Q: What does AM05 give for Lu3NbO7 (space group Cmcm) (remark: doubtful: it includes the strain energy of another functional's geometry)?
A: The enthalpy of formation is -3.32 eV per atom.

Q: What does DFT-PBEsol give for InY4AlN6 (space group P3m1)?
A: The ρ_calc is 4.992 g/cm3, the ⟨dNN⟩ is 2.142 Å, the a is 3.667 Å, the lattice parameter c is 16.61 Å and the mean bond length between the Y site and its 4 nearest neighbours is 2.227 Å.